DFT results

* trigonal C3 Ge1 Si3 Sn1 (P3m1), N_C (next to 4 Si), x_N = 8.33%: LDA density of states within about 0.4 eV of the Fermi level 0.172 states/eV per atom